crystal	space group	method	calculated min. direct gap [eV]	calculated SOC-corrected band gap [eV]
monoclinic Rb$_3$NpO$_4$(OH)$_2$·3H$_2$O	C2/c	r²SCAN	1.91	1.55